DFT results

Task: estimate the SOGGA11-X result for Cd2ZnHg3S3Se3 (Cm).
Answer: strong-absorption onset (α = 10 μm⁻¹) 3.238 eV, reflectivity at 589 nm 17.96 %, n at 589 nm 2.471, imaginary part of the refractive index at 589 nm 0.000, n at 193 nm 2.290 and imaginary part of the refractive index at 193 nm 0.988

Q: What does r2SCAN+D3(BJ) give for a 2D slab of monoclinic ZrSeTe (P2$_1$/m) (1 layer)?
A: The ⟨d$_{NN}$⟩ is 2.754 Å, the vertical distance between the top and bottom atoms is 3.616 Å, the a is 3.904 Å and the b is 6.745 Å.

Q: What does HSE06 give for In at the Zn position in trigonal Mg$_3$Y$_3$AgCuZn (P3) (1 in 6)?
A: The substitutional energy is -0.55 eV.

Q: What does r2SCAN+SOC give for Lu at the Sc position (9-fold site) in monoclinic Sc$_6$Ru$_5$Sn (C2/m) (1 in 12)?
A: The mean density of states in a window of roughly ±0.4 eV centred on E$_F$ is 0.407 states/eV per atom.

Q: What does HSE06 give for orthorhombic ordered LaZnSi$_{0.5}$Ge$_{0.5}$ (C222$_1$)?
A: The mean density of states in a window of roughly ±0.4 eV centred on E$_F$ is 0.416 states/eV per atom.

Q: What does PBEsol give for Cd at the Ga position in a sheet of BiSb$_2$GaSe$_6$ (1 in 4)?
A: The calculated widest band gap in the vicinity of the Fermi level is 0.615 eV and the calculated highest occupied to lowest unoccupied eigenvalue gap is 0.000 eV.

Task: estimate the HSE06 result for tetragonal Pd$_{23}$SiIn$_8$ (I$\bar{4}$m2).
Answer: mean density of states in a window of roughly ±0.4 eV centred on E$_F$ 0.290 states/eV per atom

Q: What does PBEsol give for orthorhombic Ca$_2$Ir$_2$Ga (Immm)?
A: The mean density of states in a window of roughly ±0.2 eV centred on E$_F$ is 0.441 states/eV per atom.